Computed values

[PET-OMat-S (machine-learned potential)] Ni3Ag6InSb (Cm) (remark: doubtful: the cell and its end members may not have kept one structure): enthalpy of mixing ΔH_mix from the C2/m end members Ni3Ag6In2 and Ni3Ag6Sb2 = -0.607 meV/atom